Calculated properties

Ag3AsS4 (Pmn21), Nb-for-Ag substitution (site 2 of 2), 1 in 12 | TASK | theoretical widest gap near the Fermi level: 0.549 eV | theoretical gap between filled and empty levels: 0.448 eV
Pt5SSe8Te (P3m1) | rev-vdW-DF2 | density of states within about 0.4 eV of the Fermi level: 0.319 states/eV per atom
calcium titanate-type MgAl2O4, As-for-O substitution (next to 4 Al), 1 in 40 | r2SCAN | net spin moment of the cell: 1 μB | largest spin moment on one atom: 0.378 μB
MoAs2 (C2/m), Se-for-Mo substitution, 1 in 12 | r2SCAN+rVV10 | substitution energy: 3.47 eV
monoclinic WP2, Cd-for-W substitution, 1 in 12 | optB88-vdW (remark: doubtful: it includes the strain energy of another functional's geometry) | substitution energy: 3.24 eV
NaO (P63/mmc) | r2SCAN | mean electron effective mass: 0.76 m_e
Ti4Co7Ge6 (Im-3m) | HISS | density of states within about 0.4 eV of the Fermi level: 0.630 states/eV per atom
HfGaAl (100) (P4/nmm), 9.6 Å film | HSE06 | work function: 4.24 eV
Ti4Co3IrAs4 (P-43m) | r2SCAN+rVV10 (remark: doubtful: it includes the strain energy of another functional's geometry) | formation energy: -0.88 eV/atom
TiGeTe6 (C2/m), sheet, 2 layers | rVV10 | hole mass (harmonic mean over directions): 0.155 m_e
Hf2Zr3C5 (100) (C2/m), 19.0 Å film | HISS | work function: 3.62 eV
TiNb7Al4C4 (P3m1) | vdW-DF3-opt1 (remark: doubtful: it includes the strain energy of another functional's geometry) | formation energy: -0.62 eV/atom
Ti5Ta2Pd (Fmm2), neutral Ti vacancy (site 1 of 3), 32-atom cell | r2SCAN+D3(BJ) | density of states within about 0.4 eV of the Fermi level: 1.257 states/eV per atom
NaLuSe2 (11-20) (R-3m), 10.0 Å film | LDA (remark: doubtful: it includes the strain energy of another functional's geometry) | surface energy: 0.89 J/m2
La2YNi2B2N3 (100) (I4/mmm), 5.5 Å film | HISS (remark: doubtful: it includes the strain energy of another functional's geometry) | surface energy: 1.72 J/m2
Sr2AsI, (11-20) film, about 9 Å thick (on the ordered crystal's own axes), with Sb for the outermost As | HSE06 | theoretical smallest direct gap: 1.627 eV
Nb6Zn7 (R-3m), In-for-Zn substitution (6-fold site), 1 in 28 | WC (remark: doubtful: it includes the strain energy of another functional's geometry) | substitution energy: 0.54 eV
y-Y2Si2O7, Sc-for-Y substitution, 1 in 8 | HSE06 | theoretical widest gap near the Fermi level: 6.757 eV | theoretical gap between filled and empty levels: 6.757 eV
GaB4As5 (Imm2) | HISS | theoretical smallest direct gap: 1.492 eV
MgY8S4 (C2/m), neutral Mg on the Y site (site 1 of 2), 26-atom cell, from the pure elements | r2SCAN | formation energy: 1.47 eV
Pt4Ni3Cu9 (Amm2), neutral Pt vacancy (next to 10 Cu and 2 Ni), 32-atom cell | r2SCAN | density of states within about 0.4 eV of the Fermi level: 0.598 states/eV per atom | spin polarisation near the Fermi level: -39.41 % | largest spin moment on one atom: 0.828 μB
Y2HfGa2, film with its surfaces parallel to the (100) planes, about 14 Å thick (on the ordered crystal's own axes), with Pb for the outermost Ga | r2SCAN | work function: 3.44 eV
Zr4CrZn3 (P4/mmm), (110) surface, 9.3 Å film | LDA | net magnetic moment: 0.13 μB/atom
VAlO3 (P21/m), (010) surface, 12.2 Å film | r2SCAN+D3(BJ)-ATM (remark: not the ground state) | electron affinity: 3.58 eV